Simulation summary

binary-encounter-Bethe (BEB) theory on Hartree-Fock orbitals with an ωB97M-V threshold run on gaseous RuMe4, name: tetramethylruthenium (remark: not checked against measurements) finished: Maxwellian-averaged ionization rate coefficient at an electron temperature of 2 eV = 9.5e-16 m³/s, Maxwellian-averaged ionization rate coefficient at an electron temperature of 3 eV = 5.6e-15 m³/s, Maxwellian-averaged ionization rate coefficient at an electron temperature of 5 eV = 3e-14 m³/s, Maxwellian-averaged ionization rate coefficient at an electron temperature of 10 eV = 1.4e-13 m³/s
binary-encounter-Bethe (BEB) theory on G0W0 levels//ωB97X-D3(BJ) run on gaseous CoBr(CO), name: bromo(carbonyl)cobalt (remark: not checked against measurements) finished: Maxwellian-averaged ionization rate coefficient at an electron temperature of 2 eV = 4.1e-16 m³/s, Maxwellian-averaged ionization rate coefficient at an electron temperature of 3 eV = 2.9e-15 m³/s, Maxwellian-averaged ionization rate coefficient at an electron temperature of 5 eV = 1.6e-14 m³/s, Maxwellian-averaged ionization rate coefficient at an electron temperature of 10 eV = 7.6e-14 m³/s
binary-encounter-Bethe (BEB) theory on G0W0 levels//ωB97X-D3(BJ) run on gaseous TiF4, name: titanium tetrafluoride (remark: not checked against measurements) finished: Maxwellian-averaged ionization rate coefficient at an electron temperature of 2 eV = 1.5e-17 m³/s, Maxwellian-averaged ionization rate coefficient at an electron temperature of 3 eV = 2.9e-16 m³/s, Maxwellian-averaged ionization rate coefficient at an electron temperature of 5 eV = 3.7e-15 m³/s, Maxwellian-averaged ionization rate coefficient at an electron temperature of 10 eV = 3.1e-14 m³/s
binary-encounter-Bethe (BEB) theory on Hartree-Fock orbitals with an ωB97M-V threshold run on gaseous NbCl5(PMe3), name: pentachloro(trimethylphosphine)niobium (remark: not checked against measurements) finished: Maxwellian-averaged ionization rate coefficient at an electron temperature of 2 eV = 4.9e-16 m³/s, Maxwellian-averaged ionization rate coefficient at an electron temperature of 3 eV = 4.7e-15 m³/s, Maxwellian-averaged ionization rate coefficient at an electron temperature of 5 eV = 3.5e-14 m³/s, Maxwellian-averaged ionization rate coefficient at an electron temperature of 10 eV = 2e-13 m³/s